Calculated properties

Calculations on the reaction of H3O⁺(aq) with the SnO2 model cluster Sn(OH)3-OSn(OH)3 that hydrolyzes the Sn–O bond (no further explicit waters, etchant at 1 mol/L, hydrolysis) with PBE0-D3(BJ)/SMD//B3LYP-D4 (remark: this method missed its lab check; the metal has fewer neighbors than in many solids, so may react far more easily than its film; the metal may hold too few waters; with so few waters the separated reactants lie too high, so the etchant seems too reactive; ωB97M-V's barriers on metals are below measured ones; forms with a further bridge, which can be much lower, were left out) yield a Gibbs free energy of activation ΔG‡ at 25 °C for the greatest climb from the reactants or any previously reached minimum of 44.6 kJ mol⁻¹ and a base-10 logarithm of the per-bond Eyring rate in s⁻¹ at 25 °C and an etchant concentration of 1 mol L⁻¹ of 5.0.
Calculations on the aqueous cleavage of the Si-N bond of SiF3-NHSiH3 (a cluster model of silicon nitride) by HF2⁻ (3 further explicit waters, etchant at 1 mol/L, an alternative to the lowest path found, associative path) with ωB97M-V/C-PCM//B3LYP-D4 (remark: this method missed its lab check; the vibrations don't confirm a saddle; ωB97M-V's Si-N barriers are far below those from measured etch rates) yield a Gibbs free energy of activation ΔG‡ at 25 °C for the greatest climb from the reactants or any previously reached minimum of 30.1 kJ mol⁻¹.
With PBE0-D3(BJ)/SMD//B3LYP-D4, we obtain for aqueous Y-O scission with HCl as the etching species (Y(OH)2(H2O)-OY(OH)2(H2O) cluster for Y2O3) (3 additional explicit water molecules, 1 M preassociated etchant, incoming ligand binds to the metal first) (remark: this method missed its lab check; the metal has fewer neighbors than in many solids, so may react far more easily than its film; the metal may hold too few waters; ωB97M-V's barriers on metals are below measured ones; forms with a further bridge, which can be much lower, were left out) a Gibbs free energy of activation ΔG‡ at 25 °C for the greatest climb from the reactants or any previously reached minimum of 47.6 kJ mol⁻¹ and a base-10 logarithm of the per-bond Eyring rate in s⁻¹ at 25 °C and a pre-associated etchant concentration of 1 mol L⁻¹ of 4.5.
With LC-ωPBE-D3(BJ)/SMD//B3LYP-D4, we obtain for the aqueous cleavage of the In-O bond of In(OH)2(H2O)-OZn(OH)(H2O)2 (a cluster model of an oxide of In, Ga, Zn or Sn, such as IGZO or ITO) by H3PO4 (3 additional explicit water molecules, 1 M etchant, pathway in which the metal first binds the incoming group) (remark: this method missed its lab check; the metal has fewer neighbors than in many solids, so may react far more easily than its film; the metal may hold too few waters; ωB97M-V's barriers on metals are below measured ones; forms with a further bridge, which can be much lower, were left out) a Gibbs free energy of activation ΔG‡ at 25 °C for the greatest climb from the reactants or any previously reached minimum of 26.7 kJ mol⁻¹ and a base-10 logarithm of the per-bond Eyring rate in s⁻¹ at 25 °C and an etchant concentration of 1 mol L⁻¹ of 8.1.
Calculations on aqueous Si–N hydrolysis of the SiH(OH)2-NHSiH3 cluster model of SiN_x with water as the attacking species (direct pathway with no adduct intermediate, in pure water, 3 extra water molecules treated explicitly) with DLPNO-CCSD(T)/CBS//B3LYP-D4 plus ωB97M-V/SMD solvation (remark: this method missed its lab check; ωB97M-V's Si-N barriers are far below those from measured etch rates) yield a Gibbs free energy of activation ΔG‡ at 25 °C for the greatest climb from the reactants or any previously reached minimum of 91.8 kJ mol⁻¹ and a per-bond log10 TST rate (rate in s⁻¹) in water alone at T = 25 °C of -3.3.
With LC-ωPBE-D3(BJ)/SMD//B3LYP-D4, we obtain for the aqueous cleavage of the Si-O bond of Si(OSi(OH)3)2F-OSi(OH)3 (a cluster model of SiO2) by HF with H3O⁺ (associative mechanism, 3 additional explicit waters, preformed etchant complex at 1 mol/L) (remark: this method missed its lab check) a Gibbs free energy of activation ΔG‡ at 25 °C for the greatest climb from the reactants or any previously reached minimum of 71.6 kJ mol⁻¹ and a base-10 logarithm of the per-bond Eyring rate in s⁻¹ at 25 °C and a pre-associated etchant concentration of 1 mol L⁻¹ of 0.2.
Calculations on the aqueous cleavage of the Si-H bond of Si(SiH3)(CH3)(OH)-H (a cluster model of silicon with carbon) by OH⁻ (explicit solvation by 3 further H2O, 1 mol dm⁻³ etchant, associative mechanism as an alternative to the lowest route found) with LC-ωPBE-D3(BJ)/SMD//B3LYP-D4 (remark: this method missed its lab check) yield a Gibbs free energy of activation ΔG‡ at 25 °C for the greatest climb from the reactants or any previously reached minimum of 60.2 kJ mol⁻¹.
Calculations on the aqueous cleavage of the Ga-P bond of GaCl2(H2O)-PH2 (a cluster model of GaP) by HF (3 further explicit waters, etchant at 1 mol/L, a path on which the metal first binds the new group) with ωB97M-V/C-PCM//B3LYP-D4 (remark: this method missed its lab check; the metal has fewer neighbors than in many solids, so may react far more easily than its film; the metal may hold too few waters; ωB97M-V's barriers on metals are below measured ones) yield a Gibbs free energy of activation ΔG‡ at 25 °C for the greatest climb from the reactants or any previously reached minimum of 39.7 kJ mol⁻¹ and a base-10 logarithm of the per-bond Eyring rate in s⁻¹ at 25 °C and an etchant concentration of 1 mol L⁻¹ of 5.8.
Calculations on the aqueous cleavage of the As-O bond of As(OH)2-OAs(OH)2 (a cluster model of the native oxide of a III-V compound of As) by H2O2 (keeping its O-O bond) (explicit solvation by 3 further H2O, 1 mol dm⁻³ etchant, associative mechanism as an alternative to the lowest route found) with r2SCAN-D4/SMD//B3LYP-D4 (remark: this method missed its lab check) yield a Gibbs free energy of activation ΔG‡ at 25 °C for the greatest climb from the reactants or any previously reached minimum of 81.4 kJ mol⁻¹.
Calculations on the reaction of the OH⁻ anion with Ge(OH)3–OGe(OH)3 (model compound for GeO2) that cleaves the Ge–O linkage in water (3 additional explicit H₂O, etchant at 1 mol L⁻¹, associative reaction path) with r2SCAN-D4/SMD//B3LYP-D4 (remark: this method missed its lab check) yield a Gibbs free energy of activation ΔG‡ at 25 °C for the greatest climb from the reactants or any previously reached minimum of 35.5 kJ mol⁻¹ and a base-10 logarithm of the per-bond Eyring rate in s⁻¹ at 25 °C and an etchant concentration of 1 mol L⁻¹ of 6.6.
Calculations on Si-O cleavage by aqueous HF/HCl in a SiF3-OSiH3 cluster representing SiO2 (associative mechanism, 3 additional explicit waters, preformed etchant complex at 1 mol/L) with ωB97M-V/SMD//B3LYP-D4 (remark: this method missed its lab check) yield a Gibbs free energy of activation ΔG‡ at 25 °C for the greatest climb from the reactants or any previously reached minimum of 39.9 kJ mol⁻¹ and a base-10 logarithm of the per-bond Eyring rate in s⁻¹ at 25 °C and a pre-associated etchant concentration of 1 mol L⁻¹ of 5.8.
Calculations on the aqueous cleavage of the Si-N bond of Si(NH2)3-NHCH3 (a cluster model of SiCN) by OH⁻ (3 further explicit waters, etchant at 1 mol/L, associative path) with DLPNO-CCSD(T)/CBS//B3LYP-D4 plus ωB97M-V/SMD solvation (remark: this method missed its lab check; ωB97M-V's Si-N barriers are far below those from measured etch rates) yield a Gibbs free energy of activation ΔG‡ at 25 °C for the greatest climb from the reactants or any previously reached minimum of 80.0 kJ mol⁻¹ and a base-10 logarithm of the per-bond Eyring rate in s⁻¹ at 25 °C and an etchant concentration of 1 mol L⁻¹ of -1.2.
With ωB97M-V/SMD//B3LYP-D4, we obtain for the aqueous cleavage of the Si-Si bond of SiF3-SiH3 (a cluster model of silicon) by HF (3 further explicit waters, etchant at 1 mol/L, associative path) (remark: this method missed its lab check; a lower path may exist) a Gibbs free energy of activation ΔG‡ at 25 °C for the greatest climb from the reactants or any previously reached minimum of 102.9 kJ mol⁻¹, a base-10 logarithm of the per-bond Eyring rate in s⁻¹ at 25 °C and an etchant concentration of 1 mol L⁻¹ of -5.2 and a base-10 logarithm of the second-order rate constant per bond in L/(mol·s) from the Eyring equation at 25 °C and infinite dilution of -5.2.
With PBE0-D3(BJ)/SMD//B3LYP-D4, we obtain for the Si(SiH3)2(OH)-SiH3 + HO2⁻ reaction in water (Si–Si bond oxidation, silicon cluster model) (etchant conc. 1 M, multistep oxidation, 0 extra explicit H2O) (remark: this method missed its lab check; with so few waters the separated reactants lie too high, so the etchant seems too reactive) a Gibbs free energy of activation ΔG‡ at 25 °C for the greatest climb from the reactants or any previously reached minimum of 50.0 kJ mol⁻¹ and a base-10 logarithm of the per-bond Eyring rate in s⁻¹ at 25 °C and an etchant concentration of 1 mol L⁻¹ of 4.0.
Calculations on Si–Si bond cleavage in the silicon cluster model Si(SiH3)(OH)2-SiH3 by two HF molecules in aqueous solution (associative mechanism, 3 additional explicit waters, preformed etchant complex at 1 mol/L) with DLPNO-CCSD(T)/CBS//B3LYP-D4 plus ωB97M-V/SMD solvation (remark: this method missed its lab check) yield a Gibbs free energy of activation ΔG‡ at 25 °C for the greatest climb from the reactants or any previously reached minimum of 86.9 kJ mol⁻¹ and a base-10 logarithm of the per-bond Eyring rate in s⁻¹ at 25 °C and a pre-associated etchant concentration of 1 mol L⁻¹ of -2.4.
Calculations on the aqueous oxidation of the Ge-H bond of GeH(GeH3)2-H (a cluster model of germanium) by H2O2 with HF (+3 explicit H2O, [preassociated etchant] = 1 M, one-step oxidation) with ωB97M-V/SMD//B3LYP-D4 (remark: this method missed its lab check; B3LYP-D4 and ωB97M-V disagree, so the saddle may be misplaced; probably too high, as this functional overestimates saddles with a long O-O bond; ωB97M-V's barriers for Ge and SiGe are far above those from measured etch rates) yield a Gibbs free energy of activation ΔG‡ at 25 °C for the greatest climb from the reactants or any previously reached minimum of 145.9 kJ mol⁻¹ and a base-10 logarithm of the per-bond Eyring rate in s⁻¹ at 25 °C and a pre-associated etchant concentration of 1 mol L⁻¹ of -12.8.
Calculations on the aqueous oxidation of the Ge-Si bond of GeH3-SiH3 (a cluster model of SiGe) by H2O2 (3 further explicit waters, etchant at 1 mol/L, an alternative to the lowest path found, one-step oxidation) with ωB97M-V/SMD//B3LYP-D4 (remark: this method missed its lab check; ωB97M-V's barriers for Ge and SiGe are far above those from measured etch rates) yield a Gibbs free energy of activation ΔG‡ at 25 °C for the greatest climb from the reactants or any previously reached minimum of 140.1 kJ mol⁻¹.
With ωB97M-V/C-PCM//B3LYP-D4, we obtain for the aqueous cleavage of the Si-Si bond of SiH2(OH)-SiH2BH3⁻ (a cluster model of boron-doped silicon) by water (direct pathway with no adduct intermediate, in pure water, 3 extra water molecules treated explicitly) (remark: this method missed its lab check) a Gibbs free energy of activation ΔG‡ at 25 °C for the greatest climb from the reactants or any previously reached minimum of 183.7 kJ mol⁻¹ and a per-bond log10 TST rate (rate in s⁻¹) in water alone at T = 25 °C of -19.4.
With ωB97M-V/C-PCM//B3LYP-D4, we obtain for the aqueous oxidation of the Si-Si bond of Si(SiH3)(SnH3)(OH)-SiH3 (a cluster model of SiGeSn) by peracetic acid (explicit solvation by 3 extra waters, 1 molar etchant, oxidation in more than one elementary step) (remark: this method missed its lab check) a Gibbs free energy of activation ΔG‡ at 25 °C for the greatest climb from the reactants or any previously reached minimum of 93.8 kJ mol⁻¹ and a base-10 logarithm of the per-bond Eyring rate in s⁻¹ at 25 °C and an etchant concentration of 1 mol L⁻¹ of -3.6.
Calculations on Si–H bond scission by HF2⁻(aq) in the SiGe model cluster Si(GeH3)(SiH3)(OH)–H (3 additional explicit H₂O, etchant at 1 mol L⁻¹, associative reaction path) with LC-ωPBE-D3(BJ)/SMD//B3LYP-D4 (remark: this method missed its lab check) yield a Gibbs free energy of activation ΔG‡ at 25 °C for the greatest climb from the reactants or any previously reached minimum of 61.0 kJ mol⁻¹ and a base-10 logarithm of the per-bond Eyring rate in s⁻¹ at 25 °C and an etchant concentration of 1 mol L⁻¹ of 2.1.
Calculations on the scission of the Si-N bond of Si(NH2)2F-NHSiH3 (a Si3N4 model cluster) by HF2⁻ in aqueous solution (1 further explicit water, etchant at 1 mol/L, an alternative to the lowest path found, associative path) with ωB97M-V/SMD//B3LYP-D4 (remark: this method missed its lab check; with so few waters the separated reactants lie too high, so the etchant seems too reactive; ωB97M-V's Si-N barriers are far below those from measured etch rates) yield a Gibbs free energy of activation ΔG‡ at 25 °C for the greatest climb from the reactants or any previously reached minimum of 53.5 kJ mol⁻¹.
With ωB97M-V/SMD//B3LYP-D4, we obtain for the aqueous cleavage of the Si-Si bond of SiH(SiH3)2-SiH3 (a cluster model of silicon) by water (helped by NH3) (3 further explicit waters, etchant at 1 mol/L, associative path) (remark: this method missed its lab check) a Gibbs free energy of activation ΔG‡ at 25 °C for the greatest climb from the reactants or any previously reached minimum of 101.9 kJ mol⁻¹, a base-10 logarithm of the per-bond Eyring rate in s⁻¹ at 25 °C and an etchant concentration of 1 mol L⁻¹ of -5.1 and a base-10 logarithm of the second-order rate constant per bond in L/(mol·s) from the Eyring equation at 25 °C and infinite dilution of -5.1.
Calculations on the aqueous cleavage of the Si-N bond of Si(NHSiH3)3-NH2 (a cluster model of silicon nitride) by water (helped by H2PO4⁻) (3 further explicit waters, etchant at 1 mol/L, an alternative to the lowest path found, associative path) with PBE0-D3(BJ)/SMD//B3LYP-D4 (remark: this method missed its lab check; ωB97M-V's Si-N barriers are far below those from measured etch rates) yield a Gibbs free energy of activation ΔG‡ at 25 °C for the greatest climb from the reactants or any previously reached minimum of 64.2 kJ mol⁻¹.
With ωB97M-V/C-PCM//B3LYP-D4, we obtain for Si–N bond cleavage in the silicon oxynitride cluster model Si(OSiH3)3-NHSiH3 by HF2⁻ in aqueous solution (3 additional explicit H₂O, etchant at 1 mol L⁻¹, associative reaction path) (remark: this method missed its lab check; ωB97M-V's Si-N barriers are far below those from measured etch rates) a Gibbs free energy of activation ΔG‡ at 25 °C for the greatest climb from the reactants or any previously reached minimum of 55.8 kJ mol⁻¹ and a base-10 logarithm of the per-bond Eyring rate in s⁻¹ at 25 °C and an etchant concentration of 1 mol L⁻¹ of 3.0.
With PBE0-D3(BJ)/SMD//B3LYP-D4, we obtain for the aqueous oxidation of the Si-Si bond of Si(OH)2F-SiH3 (a cluster model of silicon) by HO2⁻ (3 further explicit waters, etchant at 1 mol/L, multistep oxidation) (remark: this method missed its lab check) a Gibbs free energy of activation ΔG‡ at 25 °C for the greatest climb from the reactants or any previously reached minimum of 32.3 kJ mol⁻¹ and a base-10 logarithm of the per-bond Eyring rate in s⁻¹ at 25 °C and an etchant concentration of 1 mol L⁻¹ of 7.1.
Calculations on the reaction in water in which HF, acting with acetic acid, cleaves the Si–O bond of a Si(OSiH3)2F-OSiH3 cluster used to model SiO2 (associative route in 1 M pre-associated etchant with 3 extra explicit solvent waters, an alternative to the lowest-lying route located) with r2SCAN-D4/SMD//B3LYP-D4 (remark: this method missed its lab check) yield a Gibbs free energy of activation ΔG‡ at 25 °C for the greatest climb from the reactants or any previously reached minimum of 48.2 kJ mol⁻¹.
Calculations on the aqueous Si(OSiH3)2(NH2)-OSiH3 + HF + H3O⁺ reaction (Si–O cleavage, silicon oxynitride cluster model) (associative mechanism, 3 additional explicit waters, preformed etchant complex at 1 mol/L) with ωB97M-V/SMD//B3LYP-D4 (remark: this method missed its lab check; probably overstates the barrier, as another protonated group would leave first) yield a Gibbs free energy of activation ΔG‡ at 25 °C for the greatest climb from the reactants or any previously reached minimum of 38.9 kJ mol⁻¹ and a base-10 logarithm of the per-bond Eyring rate in s⁻¹ at 25 °C and a pre-associated etchant concentration of 1 mol L⁻¹ of 6.0.
Calculations on the cleavage of the Si–Si bond in the Si cluster model Si(SiH3)2(OH)-SiH3 by aqueous HF2⁻ (2 additional explicit H₂O, etchant at 1 mol L⁻¹, associative reaction path) with ωB97M-V/SMD//B3LYP-D4 (remark: this method missed its lab check) yield a Gibbs free energy of activation ΔG‡ at 25 °C for the greatest climb from the reactants or any previously reached minimum of 73.3 kJ mol⁻¹, a base-10 logarithm of the per-bond Eyring rate in s⁻¹ at 25 °C and an etchant concentration of 1 mol L⁻¹ of -0.1 and a base-10 logarithm of the second-order rate constant per bond in L/(mol·s) from the Eyring equation at 25 °C and infinite dilution of -0.1.
Calculations on aqueous Ga-N scission with NH3 as the etching species (Ga(OH)2(H2O)-NHGa(OH)2(H2O) cluster for GaN) (3 additional explicit water molecules, 1 M etchant, pathway in which the metal first binds the incoming group) with PBE0-D3(BJ)/SMD//B3LYP-D4 (remark: this method missed its lab check; the metal has fewer neighbors than in many solids, so may react far more easily than its film; the metal may hold too few waters; ωB97M-V's barriers on metals are below measured ones; forms with a further bridge, which can be much lower, were left out) yield a Gibbs free energy of activation ΔG‡ at 25 °C for the greatest climb from the reactants or any previously reached minimum of 62.6 kJ mol⁻¹ and a base-10 logarithm of the per-bond Eyring rate in s⁻¹ at 25 °C and an etchant concentration of 1 mol L⁻¹ of 1.8.
With ωB97M-V/SMD//B3LYP-D4, we obtain for Si–N bond cleavage by F⁻ in the silicon nitride cluster model Si(OH)3-NHSiH3 in aqueous solution (no further explicit waters, etchant at 1 mol/L, associative path) (remark: this method missed its lab check; with so few waters the separated reactants lie too high, so the etchant seems too reactive; ωB97M-V's Si-N barriers are far below those from measured etch rates) a Gibbs free energy of activation ΔG‡ at 25 °C for the greatest climb from the reactants or any previously reached minimum of 79.8 kJ mol⁻¹, a base-10 logarithm of the per-bond Eyring rate in s⁻¹ at 25 °C and an etchant concentration of 1 mol L⁻¹ of -1.2 and a base-10 logarithm of the second-order rate constant per bond in L/(mol·s) from the Eyring equation at 25 °C and infinite dilution of 7.4.
Calculations on the aqueous cleavage of the Si-F bond of Si(OH)F2-F by water (3 further explicit waters, in pure water, associative path) with ωB97M-V/SMD//B3LYP-D4 (remark: this method missed its lab check) yield a Gibbs free energy of activation ΔG‡ at 25 °C for the greatest climb from the reactants or any previously reached minimum of 32.3 kJ mol⁻¹ and a per-bond log10 TST rate (rate in s⁻¹) in water alone at T = 25 °C of 7.1.
With ωB97M-V/SMD//B3LYP-D4, we obtain for the oxidation in water of the germanium–hydrogen bond of Ge(GeH3)F2-H, a cluster representing germanium, by H2O2 (explicit solvation by 3 extra waters, 1 molar etchant, oxidation in more than one elementary step) (remark: this method missed its lab check; probably too high, as this functional overestimates saddles with a long O-O bond; ωB97M-V's barriers for Ge and SiGe are far above those from measured etch rates) a Gibbs free energy of activation ΔG‡ at 25 °C for the greatest climb from the reactants or any previously reached minimum of 134.0 kJ mol⁻¹, a base-10 logarithm of the per-bond Eyring rate in s⁻¹ at 25 °C and an etchant concentration of 1 mol L⁻¹ of -10.7 and a base-10 logarithm of the second-order rate constant per bond in L/(mol·s) from the Eyring equation at 25 °C and infinite dilution of -10.7.